When the (11-20) surface of HfZrCN (R3m, No. 160) (6.5 Å thick) is calculated with r²SCAN, the work function is 3.26 eV.

When the (10-10) surface of HgZnS2 (P63mc) (6.8 Å film) is calculated with HSE06, the electron affinity is 4.17 eV.

We ran MACE-MPA-0 (machine-learned potential) on the neutral sodium vacancy (V_Na) in Na3SbO3 (I-43m, No. 217) (28 atoms per supercell, pure elements as reference) and found that its defect formation energy is 2.29 eV.

We ran HSE06@PBE on the (010) surface of niobia (Pmmn, No. 59) (12.9 Å thick) and found that its calculated band gap is 3.09 eV. Measurements on bulk Nb2O5 (amorphous) find a band gap of 3.4 eV.